Formula; Space group; System; lab value; Functional; Remark; Result
tetragonal LaMgSiB3; P4/mmm; -; -; r2SCAN meta-GGA; -; volume 14.8 Å^3/atom
orthorhombic Cs4LuSc3O8; P212121; -; -; r2SCAN meta-GGA; -; calculated direct gap Eg^dir 4.35 eV
orthorhombic SnSe2 (tin(IV) selenide); Pmc21; temperature: 300, bands: hse06, carriers: electrons, doping: 19; -; strained cells' levels (r2SCAN, without spin-orbit coupling); -; conduction-band deformation potential 2.4 eV
SmSBr; P21/c; -; -; HSE06 hybrid DFT; 4f levels left out; calculated E_gap 3.51 eV
rhombohedral Li2YCu2Si2; R-3m; -; -; r2SCAN meta-GGA; -; "D_calc 4.17 g/cm^3; formation energy with respect to competing phases 17 meV per atom; cohesive energy Ec 3.95 eV per atom; total density of states (TDOS) at EF 0.24 per eV per atom"
rhombohedral Pb3(BO3)2; R-3c; -; -; r2SCAN meta-GGA; -; "D_calc 7.79 g/cm^3; formation energy with respect to competing phases 58 meV per atom; cohesive energy Ec 5.30 eV per atom"
tetragonal MgInPb2; P4/mmm; -; -; r2SCAN meta-GGA; -; ΔEf -0.01 eV per atom
monoclinic Sr5Ca3Si4; Pm; -; -; r2SCAN meta-GGA; -; "electron density-of-states effective mass 0.36 m_0; minimum directional electron effective mass 0.13 m_0; largest principal value of the conduction-band effective mass tensor 0.69 m_0; energy separation to the next conduction band at the CBM 0.82 eV; density of states effective mass of holes mdh 2.29 m_0; smallest principal effective mass of holes 0.64 m_0"
Cr3Si-type trimolybdenum silicide; -; -; superconducting temperature = 1.3 K; anisotropic Eliashberg theory in PBEsol; -; Tc (aniso. Eliashberg) 0.6 K
orthorhombic BiAsO4 (bismuth(III) arsenate); Pmn21; -; -; DD-r2SCANH with spin-orbit coupling; -; difference between the lowest direct and fundamental band gaps (E_dir − Eg) in DD-r2SCANH 0.15 eV
cubic Cs2AgYF6; Fm-3m; -; -; HSE06 hybrid DFT; -; ΔEf -3.10 eV per atom
rhombohedral DyOCl (dysprosium oxychloride); R-3m; -; -; r2SCAN+rVV10; 4f levels left out; "calculated difference between the minimum direct gap and the fundamental band gap of the freestanding monolayer 0.33 eV; ionisation energy of a free-standing layer 8.35 eV; vacuum potential step across an isolated monolayer 0.00 eV; calculated ΔEg (free-standing 1L − bulk) 0.11 eV; E_exf 13.4 meV/Å^2"